{"formula": "Na₃ScP₂O₈", "sg": "C2/m", "xc": "mTASK", "harmonic average of the effective mass of holes over crystal directions [m0]": 3.211}
{"formula": "InGa₅As₆", "sg": "P3m1", "xc": "r²SCAN+D3(BJ)+SOC", "harmonic average of the effective mass of holes over crystal directions [m0]": 0.128}
{"formula": "Zn₄Hf₃SnO₁₂", "sg": "P-1", "xc": "r²SCAN+D3(BJ)", "remark": "doubtful", "harmonic average of the effective mass of holes over crystal directions [m0]": 1.029}
{"formula": "CaCdSn₃O₈", "sg": "Cm", "xc": "MGGAC", "remark": "doubtful", "harmonic average of the effective mass of holes over crystal directions [m0]": 3.946}
{"formula": "Rb4CdP2", "sg": "R-3m", "xc": "r2SCAN", "harmonic average of the effective mass of holes over crystal directions [m0]": 2.174}
{"formula": "CaPbTi₂O₆", "sg": "Pmm2", "xc": "mBJ", "harmonic average of the effective mass of holes over crystal directions [m0]": 1.614}
{"formula": "In₂GaAlAsSb₃", "sg": "Cm", "xc": "r2SCAN", "harmonic average of the effective mass of holes over crystal directions [m0]": 0.078, "highest Γ-point phonon frequency of the simulation cell [cm^-1]": 319.6, "enthalpy of mixing ΔH_mix from the Cm end members Ga₃AlAsSb₃ and In₃AlAsSb₃ [meV per atom]": -4.216}
{"formula": "B₃N₂P", "sg": "C222", "xc": "r2SCAN", "harmonic average of the effective mass of holes over crystal directions [m0]": 0.383}
{"formula": "CdZn₃Se₃Te", "sg": "R3m", "xc": "r2SCAN", "harmonic average of the effective mass of holes over crystal directions [m0]": 0.278}
{"formula": "KYSSe", "sg": "R3m", "xc": "PBEsol", "harmonic average of the effective mass of holes over crystal directions [m0]": 0.482, "Voigt–Reuss–Hill shear modulus [GPa]": 27.45, "polycrystalline Young's modulus (Hill) [GPa]": 67.94, "elastic modulus C11 [GPa]": 87.83, "elastic modulus C12 [GPa]": 23.69}
{"formula": "FeGa₂", "sg": "Fddd", "xc": "HSE06", "harmonic average of the effective mass of holes over crystal directions [m0]": 0.208}
{"formula": "Pb3Nb2O8", "sg": "R-3m", "xc": "r2SCAN", "harmonic average of the effective mass of holes over crystal directions [m0]": 0.929}
{"formula": "ordered Mg₀.₅Cd₀.₅O", "sg": "I-42d", "xc": "PBEsol", "harmonic average of the effective mass of holes over crystal directions [m0]": 0.820, "Voigt–Reuss–Hill shear modulus [GPa]": 30.34, "polycrystalline Young's modulus (Hill) [GPa]": 83.56, "relative energy vs. the R-3m polymorph [meV per atom]": 47.92, "polycrystalline Poisson's ratio ν (Hill average)": 0.377}
{"formula": "Zn2Cd3In2S8", "sg": "F222", "xc": "PBEsol+D3", "harmonic average of the effective mass of holes over crystal directions [m0]": 0.494}
{"formula": "Sr₂Sn", "sg": "Fm-3m", "xc": "r2SCAN", "harmonic average of the effective mass of holes over crystal directions [m0]": 0.568, "Voigt–Reuss–Hill shear modulus [GPa]": 17.58, "polycrystalline Young's modulus (Hill) [GPa]": 43.35, "elastic modulus C11 [GPa]": 57.49, "elastic modulus C12 [GPa]": 11.81}
{"formula": "ZnC2N2S2", "sg": "C2/m", "xc": "MVS", "remark": "doubtful", "harmonic average of the effective mass of holes over crystal directions [m0]": 1.025}